rhombohedral LaAlO3 in R-3c, Nb on Al's site
functional: DD-RSH-CAM
zero-phonon line for hole capture in charge state +1: 4.56 eV
relaxation energy for hole capture in charge state +1: 1.09 eV
mean energy of the phonons coupled to hole capture by a centre of charge +1: 88 meV
lower bound on the Huang–Rhys factor S for hole capture in charge state +1: 12.4
classical hole capture barrier from the configuration coordinate diagram (initial charge +1): 2.75 eV
luminescence band maximum for radiative capture of a hole by the defect with charge +1: 3.47 eV